Computed values

At the revTPSS level, Li2MnV3O8 (space group #160) (-0.5% uniaxial strain along [0001]) shows a directional harmonic mean hole mass ⟨1/mh*⟩⁻¹ of 2.326 m_0 and a largest on-site spin moment of 4.206 μ_B.

According to PBEsol, ordered Sc0.75In0.25N (space group #166) (+2.4% uniaxial strain along [0001], other dimensions held) has a directional harmonic mean hole mass ⟨1/mh*⟩⁻¹ of 0.395 m_0, a strain-induced change in total energy of 7.807 meV atom⁻¹ and a uniaxial stress (tension positive) of 9.265 GPa.

According to r²SCAN, ordered Hf0.5Ti0.5O2 (space group #8) (+2% biaxial strain in the (010) plane) (remark: doubtful) has a directional harmonic mean hole mass ⟨1/mh*⟩⁻¹ of 4.526 m_0.

According to TPSS, BaSrZr2O6 (space group #225) (at 16 GPa) has a directional harmonic mean hole mass ⟨1/mh*⟩⁻¹ of 1.169 m_0.

According to PBEsol, Zn3Se2 (space group #99) has a directional harmonic mean hole mass ⟨1/mh*⟩⁻¹ of 0.516 m_0.

At the PBE level, ScIn2GaO6 (space group #146) (+0.75% biaxial strain in the (0001) plane) shows a directional harmonic mean hole mass ⟨1/mh*⟩⁻¹ of 1.706 m_0.

According to PBE, BaSrHfZrO6 (space group #10) (at 6 GPa) has a directional harmonic mean hole mass ⟨1/mh*⟩⁻¹ of 1.259 m_0.

According to r²SCAN, anatase titanium(IV) oxide has a directional harmonic mean hole mass ⟨1/mh*⟩⁻¹ of 1.470 m_0. In the lab, TiO2 (I41/amd) shows a hole mass of 0.8 m_e (anatase).

At the PBE level, pyrite-type HAlO2 shows a directional harmonic mean hole mass ⟨1/mh*⟩⁻¹ of 1.091 m_0.

According to PBE, Pb2ScNbO6 (space group P4/mmm) (remark: doubtful) has a directional harmonic mean hole mass ⟨1/mh*⟩⁻¹ of 0.466 m_0.

At the revPBE level, a sheet of HfSnSeS3 (+1.6% uniaxial strain in its plane, at right angles to a shortest lattice vector, other dimensions held) (remark: doubtful) shows a directional harmonic mean hole mass ⟨1/mh*⟩⁻¹ of 0.339 m_0.

At the WC level, aluminum orthotantalate (AlTaO4) (space group #65) shows a directional harmonic mean hole mass ⟨1/mh*⟩⁻¹ of 1.619 m_0.

At the PBEsol level, AlBN2 (space group #115) (+2% biaxial strain in the (110) plane) shows a directional harmonic mean hole mass ⟨1/mh*⟩⁻¹ of 0.680 m_0, a strain-induced change in total energy of 8.552 meV atom⁻¹ and a half-trace of the in-plane stress tensor (compression negative) of 8.462 GPa.

At the rev-vdW-DF2 level, Hf3ZrS8 (space group C2/m) (+2% uniaxial strain along [001]) shows a directional harmonic mean hole mass ⟨1/mh*⟩⁻¹ of 0.651 m_0, a strain-induced change in total energy of 3.779 meV atom⁻¹ and a uniaxial stress (tension positive) of 2.780 GPa.

At the PBE level, Sr2HgB2O6 (space group #166) (on the lattice of Ba2HgB2O6) (remark: doubtful) shows a directional harmonic mean hole mass ⟨1/mh*⟩⁻¹ of 1.538 m_0.

According to PBE+D3, Ga2Al3P3As2 (space group Cm) (-3% biaxial strain in the (100) plane) has a directional harmonic mean hole mass ⟨1/mh*⟩⁻¹ of 0.250 m_0.

At the optB86b-vdW level, SnGeSi2O8 (space group #35) (-1% biaxial strain in the (001) plane) shows a directional harmonic mean hole mass ⟨1/mh*⟩⁻¹ of 1.364 m_0.

At the r²SCAN level, Ga2AlBN4 (space group #8) (remark: doubtful) shows a directional harmonic mean hole mass ⟨1/mh*⟩⁻¹ of 0.654 m_0.

At the LDA level, InSi2VO8 (space group #119) shows a directional harmonic mean hole mass ⟨1/mh*⟩⁻¹ of 2.046 m_0.

According to PBE, ordered Mg0.375Zn0.625Te (space group #25) (Pmm2 order with 54% unlike pairs) has a directional harmonic mean hole mass ⟨1/mh*⟩⁻¹ of 0.264 m_0.

At the PBE level, AsTaF8 (space group #65) (on the lattice of SbTaF8) (remark: doubtful) shows a directional harmonic mean hole mass ⟨1/mh*⟩⁻¹ of 3.107 m_0.

At the PBE level, Ga6Al2NP7 (space group #6) (-0.8% biaxial strain in the (100) plane) shows a directional harmonic mean hole mass ⟨1/mh*⟩⁻¹ of 0.234 m_0, a strain-induced change in total energy of 1.582 meV atom⁻¹ and a half-trace of the in-plane stress tensor (compression negative) of -1.464 GPa.

At the PBEsol level, AgAu7O4 (space group #10) shows a directional harmonic mean hole mass ⟨1/mh*⟩⁻¹ of 0.284 m_0.

According to PBEsol, Sn3Ge2SiN8 (space group #12) (+1% uniaxial strain along [001]) (remark: doubtful) has a directional harmonic mean hole mass ⟨1/mh*⟩⁻¹ of 0.936 m_0.